Calculated properties

amorphous In-Ga oxide (In:Ga = 1:5), Ga atom (bonded to 5 O; 2.42 Å from the defect) at interstitial H (charge -1; as a hydroxyl; nearest metals Ga at 2.2 Å, Ga at 2.4 Å, In at 2.7 Å, In at 3.0 Å and Ga at 3.2 Å) by r²SCAN (remark: not checked against measurements; a learned potential made the glass; metals trap two of the electrons, and in HSE06 such forms are almost never as stable as charge +1; includes a lasting rearrangement of the glass; without the cell's charged background, about 0.2 eV higher per unit of positive charge; with the core hole its sign may differ) → Ga 1s binding energy shift in the initial-state approximation, relative to the Ga mean in the pristine film -0.03 eV, initial-state gallium 1s core-electron binding energy minus that of the same atom without the defect -0.03 eV
Ga3AlP4 (space group P-43m), Bi on P's site, an ordered alloy by DD-RSH-CAM → sole stable charge state 0.00 e
otherwise clean Si(001)-(2×1) surface whose top layer is Ge, reaction SbH* → Sb* + H* (decomposition of an adsorbed fragment; the group's H moves to a surface Ge atom that is two bonds from its site) bridging the two atoms of one dimer (Ge and Ge), 2.36 nm² supercell by r²SCAN+rVV10 (remark: its k-points omit Γ, so the gap may be too wide) → energy of the slab's highest occupied state with respect to vacuum prior to reaction -5.08 eV, energy of the slab's lowest unoccupied state relative to the vacuum level before reaction -4.38 eV
SiO2 (amorphous, free surface OH: 1.4 nm⁻²), etch step (*O)SiF3 + HF(g) + H2O(g) → *OH + H2O(g) + SiF4(g) (HF breaking the last Si-O back bond, with H2O as the proton's relay; once the site has reacted with 2 HF), reaction site: Si, initial bonds to F: 1.56, 1.57 and 1.58 Å, to O: 1.59 Å, bond broken: 1.59 Å, cell area: 1.45 nm² by RPBE//r²SCAN+rVV10 (remark: not checked against measurements; one patch of a glass that a learned potential made; one site of one small amorphous model; the surface is metastable, as it has a lower form) → ΔE_ads of the co-adsorbed reactant pair (negative if favorable) -0.94 eV
oxygen vacancy close to the Si(001)–SiO2 interface in structural model 3, a-SiO2 side, 1.8 Å from interface 1, site with 2 Si nearest neighbors by HISS (remark: one site in one model; shallow levels aren't counted) → charge state stable for all Fermi levels in the Si band gap 0.00 e
Ru (space group No. 194), defect pair of aluminum and off-center chlorine, each replacing one ruthenium atom,, cell with 96 lattice sites, actual separation 3.08 Å, nominal site separation 2.65 Å, no bridging host atom, Cl 3-fold coordinated to Ru by r²SCAN → shortest Cl-Ru interatomic distance 2.32 angstrom, displacement of Cl from the ideal lattice site 0.52 angstrom
the reactant complex of the gas-phase insertion ReCl5 + SiCl2 → Re(SiCl3)Cl4, triplet by PW6B95-D3(BJ)//ωB97X-D3(BJ) (remark: not checked against measurements; strong spin-orbit coupling is left out) → enthalpy at 298 K with respect to the infinitely separated reactants -53.8 kJ mol⁻¹
β-Si3N4(0001) (NH2: 6.0 nm⁻², NH: 6.0 nm⁻²), band of the symmetric N-H stretch of weakly hydrogen-bonded NH2 bonded to Hf and Si (one mode per cell) at the reacting site before the step N-H* + N-HfCl3* → (N)2HfCl2* + HCl (earlier: HfCl4 binds at N-H and loses Cl as HCl), cell area 1.5 nm² by r²SCAN+rVV10 (remark: not checked against measurements) → IR intensity per cell with the field normal to the surface 0.0 km/mol
the aqueous cleavage of the Si-O bond of Si(OH)F2-OSiH3 (a cluster model of SiO2) by OH⁻, no further explicit waters, etchant at 1 mol/L, associative path by LC-ωPBE-D3(BJ)/SMD//B3LYP-D4 (remark: this method missed its lab check; the change with temperature is unreliable; with so few waters the barrier may be far off) → log10 of the Eyring rate constant per bond (s⁻¹) at 80 °C and 1 M etchant 1.6
reaction Ni(CH2CHCH2)(Cp)* → Ni(CH2CHCH2)* + (Cp)* on Si-terminated NiSi2(111) precovered with 5.2 I per nm², surface cell area 1.15 nm² by optB88-vdW//rev-vdW-DF2 (remark: the same calculation in rev-vdW-DF2 missed its lab check on clean surfaces' barriers; DFT didn't follow the whole path; it binds differently on the clean surface; the clean surface's value is doubtful) → TS energy shift, covered minus clean surface, gas-referenced 1.22 eV
gaseous GaCl2(OCH2CF3), name: dichloro(2,2,2-trifluoroethoxo)gallium by binary-encounter-Bethe (BEB) theory on G0W0 levels//ωB97X-D3(BJ) (remark: not checked against measurements) → electron ionization (EI) cross-section peak energy 92 eV
fluorinated monoclinic HfO2(-111) with a surface F density of 18.3 × 10¹⁴ cm⁻², O atom (bonded to H and C; donating an H bond to F) of intact adsorbed EtCOOH, adsorbed at an areal density of 0.76/nm² by r²SCAN on r²SCAN+rVV10 geometries (remark: the surface is metastable, as it has a lower form; a bond of the surface opens) → Bader charge on O in the ground state -1.21 e, Bader charge on core-ionised O, counting the hole's positive charge -0.71 e, Bader electron gain ΔN of the adsorbate in response to core ionization (overestimates the transferred charge) 0.13
Hf(NH3)I*-to-Hf(NH2)(HI)* step over the Hf/N-terminated HfN(100) facet by harmonic transition-state theory on RPBE//rev-vdW-DF2 (remark: probably too high; only an estimate, as no saddle converged; a reactant or product has no intact minimum) → log10 of the forward rate coefficient in s⁻¹ at 200 °C 2.1, log10 of the forward rate coefficient in s⁻¹ at 300 °C 3.9, log10 of the forward rate coefficient in s⁻¹ at 400 °C 5.2
CO adsorbed on GaN(10-10) with one NH2 on each top Ga and one H on each top N, coverage 1.01 per nm², reacted: CH2NO (with NH2 from the surface, on Ga) by RPBE-D3//r²SCAN+rVV10 (remark: not checked against measurements; other products may be lower) → adsorption energy with surface reaction, referenced to the gas-phase molecule (exothermic negative) -0.45 eV
gaseous GeMeI3, name: triiodo(methyl)germane by G0W0@ωB97X-D3(BJ)//ωB97X-D3(BJ) → BE of occupied level 1 (levels counted from the highest, degeneracies grouped) 9.6 eV, BE of occupied level 2 (levels counted from the highest, degeneracies grouped) 9.8 eV, BE of occupied level 3 (levels counted from the highest, degeneracies grouped) 10.0 eV, BE of occupied level 4 (levels counted from the highest, degeneracies grouped) 10.3 eV, BE of occupied level 5 (levels counted from the highest, degeneracies grouped) 11.9 eV, BE of occupied level 6 (levels counted from the highest, degeneracies grouped) 12.3 eV
c-In2O3, Au substitutional on In, charge +1, spin 1/2, on the In site with 6 O at a mean 2.18 Å, about Ci symmetry, nucleus: O with 1 Au at 2.03 Å and 3 In at 2.22 to 2.27 Å, 2.03 Å from the atom with the most spin, mean of 4 alike by HSE (remark: this charge is never the stable one) → PAW-sphere p spin population of the atom 0.021 electrons
breakup of surface-bound SiClI2 into an adsorbed SiClI fragment and one iodine adatom on the scandium/silicon-terminated (010) face of ScSi (c the shortest axis, b the longest) by r²SCAN+rVV10//rev-vdW-DF2 (remark: not checked against measurements) → reaction energy relative to isolated adsorbed species, without coadsorbate interactions -1.14 eV
amorphous gallium-zinc oxide (5:1 Ga:Zn), O atom (bonded to 2 Ga and 1 Zn; 3.53 Å from the defect) at an O vacancy (charge +2; the missing O was bonded to 3 Ga; nearest metals Ga at 1.8 Å, Ga at 1.9 Å, Ga at 2.6 Å, Ga at 3.2 Å and Ga at 3.3 Å) by r²SCAN (remark: not checked against measurements; a learned potential made the glass; includes a lasting rearrangement of the glass; without the cell's charged background, about 0.2 eV higher per unit of positive charge; with the core hole its sign may differ) → O 1s binding energy shift in the initial-state approximation, relative to the O mean in the pristine film 0.19 eV, initial-state oxygen 1s core-electron binding energy minus that of the same atom without the defect -0.11 eV
GaAlSb2 (space group P-4m2), C on Al's site, an ordered alloy by r²SCAN+rVV10 with HSE06 band edges (remark: this method missed its lab check on levels) → 0–0 transition energy for hole capture starting from charge state 0 0.67 eV, reorganisation energy λ for hole capture by a centre of charge 0 0.08 eV, emission linewidth at 300 K for hole capture by the 0 charge state 0.15 eV
amorphous Al2O3 surface at a coverage of 7.2 OH per nm², surface O atom (bonded to H and Al, and to Hf of the adsorbate; level with the adsorbate-free surface's top heavy atom) beside intact adsorbed Hf(OiPr)4, adsorbed at an areal density of 0.45/nm² by r²SCAN+rVV10 (remark: one small patch, and a learned potential made the glass; the surface is metastable, as it has a lower form) → oxygen–hydrogen bond length 0.96 angstrom, oxygen–aluminum bond length 1.75 angstrom, r(O_surf–Hf_ads) 2.39 angstrom
polar orthorhombic (Pca21) ZrO2 with Ge on 6.25% of the cation sites and Sn on 6.25% of the cation sites, stress-free, one quasi-random Zr28Ge2Sn2O64 cell, single domain, axis 1 the long one and 3 along the polarization as counted from fluorite by GGA-PBEsol (remark: not checked against measurements) → piezoelectric coefficient e33 -2.35 C/m², piezoelectric coefficient e31 -3.17 C/m², piezoelectric coefficient e32 -2.53 C/m², piezoelectric coefficient e15 -0.45 C/m², piezoelectric coefficient e24 0.88 C/m²
reaction 2 Mo2N(s) + N2H4(g) → 4 MoN(s) + 2 H2(g) by rev-vdW-DF2 (remark: not checked against measurements) → ΔE_rxn (electronic) -2.50 eV, Gibbs free energy change at 200 °C for gaseous reactants and products each at 1 bar -3.19 eV, Gibbs free energy change at 300 °C for gaseous reactants and products each at 1 bar -3.23 eV, Gibbs free energy change at 400 °C for gaseous reactants and products each at 1 bar -3.28 eV
Ge–O bond cleavage in GeH(SiH3)2-OH (a cluster model of SiGe) by H3PO4 in aqueous solution, microsolvated by 3 extra waters, 1 mol/L etchant, associative route, not the most favorable path found by r²SCAN-D4/SMD//B3LYP-D4 (remark: this method missed its lab check) → activation free energy at 25 °C (largest rise from the reactants or any earlier minimum) 48.8 kJ mol⁻¹
hafnon (HfO4Si), Ni substitutional on Hf by DD-RSH-CAM (remark: this method missed its lab check on levels) → zero-phonon transition energy for electron capture by the q = -1 defect 6.59 eV, E_rel (e⁻ capture at q = -1) 1.61 eV, average phonon energy for electron capture in charge state -1 75 meV, lower-bound Huang-Rhys factor for capture of an electron by the defect with charge -1 21.4, classical ΔEb for nonradiative electron capture at charge -1 3.86 eV, vertical emission energy for radiative electron capture by the -1 state 4.99 eV
α-Ga2O3 (R-3c) with W on 1.56% of the Ga sites (6.5×10²⁰ cm⁻³), periodic array of neutral dopants, at the undoped r2SCAN lattice, no spin-orbit coupling by TASK on r²SCAN geometries (remark: not checked against measurements) → electron–dopant scattering potential (rms matrix element × cell volume) for states 0.59 Å⁻¹ apart and 1.04 eV from the band edge 34 eV Å³
periclase (MgO), Sc substitutional on Mg adjacent to a Mg vacancy, lowest formation energy configuration for each q by HSE (remark: the supercell may bias an open shell's anisotropy; not checked against measurements) → (0/-1) charge transition level above the VBM at -1.5% hydrostatic volume change 0.747 eV, (0/-1) charge transition level above the VBM at +1.5% hydrostatic volume change 0.729 eV, charge transition level ε(0/-1) relative to the VBM at -2% biaxial strain in the (001) plane, most favorable defect orientation 0.718 eV, charge transition level ε(0/-1) relative to the VBM at +2% biaxial strain in the (001) plane, most favorable defect orientation 0.721 eV, (0/-1) charge transition level above the VBM at -1% strain under uniaxial stress along [110], most favorable defect orientation 0.711 eV, (0/-1) charge transition level above the VBM at +1% strain under uniaxial stress along [110], most favorable defect orientation 0.698 eV
o-phase Hf0.5Zr0.5O2(100) on an amorphous SiO2 layer, O atom (bonded to 1 Si at 1.60 Å and 1 Hf at 2.00 Å with an angle of 127°; 2.9 Å from the defect's centre; 1.2 Å into the amorphous SiO2 from the interface) at an O vacancy with added N (charge -1; 0.8 Å into the orthorhombic Hf0.5Zr0.5O2 from the interface) in a stack by PBEsol ΔSCF on HSE06 geometries (remark: atoms' shifts narrowly missed their lab check; one small model of the interface; the alloy is an ordered stand-in) → O 1s CLS vs. the same atom with the defect absent -0.26 eV, initial-state contribution to the O 1s core-level shift relative to the same atom without the defect -0.26 eV, screening part of the defect-induced O 1s core-level shift (same atom, with vs. without the defect) 0.00 eV
initially bare Si(100), with buckled dimers (p(2×2)), then modified (added Br: 3.4 per nm²), recoil ejection of Br from the surface, kick along the outward normal to the Br atom, which has 1 Br-Si bond to the surface and is outermost, 1.18 nm² cell at 0 K by r²SCAN molecular dynamics (remark: this method missed its lab check on differences between elements' cohesive energies; from the kinematics of one elastic head-on hit from behind, so not a sputtering threshold) → kinematic minimum of the He ion energy for producing the threshold recoil 26.1 eV, kinematic minimum of the Ne ion energy for producing the threshold recoil 7.36 eV, kinematic minimum of the Ar ion energy for producing the threshold recoil 5.34 eV, kinematic minimum of the Kr ion energy for producing the threshold recoil 4.74 eV, kinematic minimum of the Xe ion energy for producing the threshold recoil 5.04 eV, threshold electron energy for knock-on ejection 151 keV
surface reaction SiF3CH3* → SiF2CH3* + F* over ZrSi2(021), Si-terminated, axes c < a < b by optB88-vdW//rev-vdW-DF2 (remark: the same calculation in rev-vdW-DF2 missed its lab check; DFT didn't follow the whole path) → activation barrier relative to the adsorbed reactant 0.45 eV, transition-state level on the energy profile, with the gas-phase reactant as zero 0.08 eV
gas-phase protolysis Ir(acac)(cod) + HCOOH → Ir(HCOO)(cod) + Hacac, Hacac: acetylacetone (enol), acac: acetylacetonate, cod: 1,5-cyclooctadiene by transition-state theory with Eckart tunneling on ωB97M-V//ωB97X-D3(BJ) (remark: this method missed its lab check on rates) → decadic logarithm of the reaction rate constant in cm³ per molecule per second at 100 °C in the high-pressure limit -15.7, decadic logarithm of the reaction rate constant in cm³ per molecule per second at 200 °C in the high-pressure limit -15.0, decadic logarithm of the reaction rate constant in cm³ per molecule per second at 300 °C in the high-pressure limit -14.9, decadic logarithm of the reaction rate constant in cm³ per molecule per second at 400 °C in the high-pressure limit -14.9
gaseous CrO2(NMe2)2, name: bis(dimethylamido)dioxochromium by G0W0@ωB97X-D3(BJ)//ωB97X-D3(BJ) (remark: not checked against measurements) → BE of occupied level 7 (levels counted from the highest, degeneracies grouped) 12.6 eV, BE of occupied level 8 (levels counted from the highest, degeneracies grouped) 12.8 eV, BE of occupied level 9 (levels counted from the highest, degeneracies grouped) 13.4 eV, BE of occupied level 10 (levels counted from the highest, degeneracies grouped) 13.5 eV, BE of occupied level 11 (levels counted from the highest, degeneracies grouped) 13.8 eV, BE of occupied level 12 (levels counted from the highest, degeneracies grouped) 14.1 eV
alpha-AlF3 (01-12), 6-fold coordinated site, reaction Al(C2H5)2* + F* + C2H6(g) → Al(C2H5)3* + HF(g) at a top Al atom (originally bonded to 6 F), 1.92 nm² surface cell by RPBE//r²SCAN+rVV10 (remark: not checked against measurements; a state may be metastable) → reaction energy of the ligand uptake step 2.77 eV